Task: estimate the r²SCAN result for Ti3Ta (Pmmn).
Answer: density 7.726 g/cm³, mean distance to the nearest neighbour 2.771 Å, lattice constant a 4.717 Å, lattice constant b 5.631 Å, lattice constant c 5.252 Å and mean distance from Ta to its 12 nearest neighbours 2.921 Å

Task: estimate the r²SCAN result for Mg2YLuAu4Zn4 (P2/m) (1 + 1 superlattice).
Answer: density 10.12 g/cm³, mean distance to the nearest neighbour 2.713 Å, lattice constant a 6.488 Å, lattice constant b 4.476 Å, lattice constant c 7.695 Å and β of the conventional cell 90.08 °

Task: estimate the r²SCAN result for IrPbSn (P4/mmm) (2 + 2 superlattice).
Answer: density 12.47 g/cm³, mean distance to the nearest neighbour 2.787 Å, lattice constant a 4.603 Å, lattice constant c 13.03 Å, mean distance from Sn to its 4 nearest neighbours 2.751 Å and mean distance from Pb to its 4 nearest neighbours 2.892 Å

Task: estimate the r²SCAN result for Cu₂Ni₂RhTi (P-4m2) (2 + 2 superlattice).
Answer: density 9.032 g/cm³, mean distance to the nearest neighbour 2.459 Å, lattice constant a 4.684 Å, lattice constant c 6.624 Å, mean distance from Cu to its 6 nearest neighbours 2.352 Å and mean distance from Ni to its 6 nearest neighbours 2.332 Å